Computed values

crystal, system, theory, remark, gas-phase ΔE_el part of the activation Gibbs energy at 25 °C [kJ/mol], continuum solvation contribution to the Gibbs energy of activation at 25 °C [kJ/mol], zero-point correction to the Gibbs free energy barrier at 25 °C [kJ/mol], "ΔH‡_thermal (25 °C, excl. ZPE) [kJ/mol]", entropy term (-TΔS) of the free energy barrier at 25 °C [kJ/mol]
the aqueous cleavage of the Si-N bond of SiCl(OH)2-NHSiH3 (a cluster model of nitride with leftover Cl) by F⁻, "3 further explicit waters, etchant at 1 mol/L, associative path", ωB97M-V/SMD//B3LYP-D4, this method missed its lab check; a lower path may exist; ωB97M-V's Si-N barriers are far below those from measured etch rates, 178.5, -73.5, -14.2, -0.3, -2.5
splitting of the Si–N linkage of Si(NHSiH3)(OSiH3)(OH)-NHSiH3 (a molecular model of silicon oxynitride) by a molecule of H3PO4 in aqueous media, "3 additional explicit water molecules, 1 M etchant, associative mechanism", ωB97M-V/SMD//B3LYP-D4, this method missed its lab check; ωB97M-V's Si-N barriers are far below those from measured etch rates, -128.6, 84.8, 21.4, -7.2, 74.6